First-principles data

tetragonal SrTiO3 (I4/mcm), Ru on Ti's site, charge +1, spin 3/2, about C1 symmetry, nucleus: Sr with 12 O at 2.66 to 2.85 Å, 3.4 Å from the atom with the most spin, mean of 3 alike | PBEsol on HSE06 geometries (remark: some of the distortion may be the host's own; the isotropic part lacks core polarization) | ⁸⁷Sr Fermi contact constant a: -0.79 MHz | ⁸⁷Sr anisotropic hyperfine coupling b (A∥ = a + 2b): -0.15 MHz
(101) face of alpha-cristobalite SiO₂ carrying 4.9 hydroxyls per square nanometre as single silanols, O atom (in C6H15O6Si; bonded to 2 O) of the adsorbed product of the step O-Si(OEt)3* + O3 → O-Si(OEt)2(OCHMe-OOOH)* (earlier: Si(OEt)4 binds at O-H and loses OEt as EtOH), at a coverage of 0.61/nm² | r2SCAN on r2SCAN+rVV10 geometries (remark: the product may have lower forms) | ground-state Bader charge of O: -0.05 e
Ru adatom on freestanding 1H-MoS₂ (monolayer) with a triple S-column vacancy around one ring | r2SCAN+rVV10 (remark: not checked against measurements; assumes that the spin changes freely; leaving the opening costs more) | through-sheet diffusion barrier from the deepest site: 1.18 eV
the reaction C2H2* → 2 CH* on Si-terminated ZrSi2(021) (axes c < a < b) | optB88-vdW//rev-vdW-DF2 (remark: not checked against measurements) | reaction energy with each species adsorbed separately: -0.56 eV
rhombohedral lanthanum aluminate (R3̄c), V_{Al}–Hf_{Al} center, charge -2, atom: O with 1 Al at 1.80 Å and 4 La at 2.38 to 2.73 Å, 2.1 Å from the defect | DFT-r2SCAN | ground-state Bader charge of O: -1.44 e | change in O Bader charge relative to the perfect crystal: 0.11 e
gallium zinc oxide (amorphous, 2 Ga per 1 Zn), O atom (bonded to 2 Ga and 1 Zn; 3.14 Å from the defect) at an O vacancy (charge 0; the missing O was bonded to 3 Ga; nearest metals Ga at 1.5 Å, Ga at 1.9 Å, Ga at 2.2 Å, Ga at 3.1 Å and Zn at 3.4 Å) | DFT-r2SCAN (remark: not checked against measurements; a learned potential made the glass; includes a lasting rearrangement of the glass; with the core hole its sign may differ) | O 1s XPS binding energy shift (initial-state approximation) referenced to the mean of all O sites in the defect-free film: 0.23 eV | initial-state oxygen 1s core-electron binding energy minus that of the same atom without the defect: 0.02 eV
the reaction SiH3N(CH3)2* → SiH2N(CH3)2* + H* on Ni-terminated δ-Ni2Si(100) (axes b < a < c) precovered with 5.7 Cl per nm², 1.05 nm² cell | harmonic transition-state theory on RPBE//rev-vdW-DF2 (remark: the layer rearranges into a higher form than its reference, and a lower one may exist; may be too fast, as any rise to the separated fragments isn't counted) | base-10 logarithm of the reaction probability per incident gas molecule at 300 °C, if not blocked by the layer: -0.4
protolytic elimination of HF from RhF₆ + CH₃OH to form Rh(CH₃O)F₅ in the gas phase | ωB97X-D3(BJ) | distance between the newly bonded H and F atoms in the second product: 0.93 Å | Mayer bond order of the new H-F bond in the second product: 0.97